First-principles data

Ti on nitride planes Al·Al·Al·Al·Al·Al·Al·Al·Al·Al on GaN at −2.2% strain, In in channel plane 2; LDA (remark: planes in order from the GaN); sheet carrier density 40.8 10¹²/cm²; mean barrier height ⟨ΦB⟩ 1.54 eV; buckling height of the least buckled nitride plane 0.57 angstrom; electron gas depth 3.41 angstrom; intersubband spacing 1.13 eV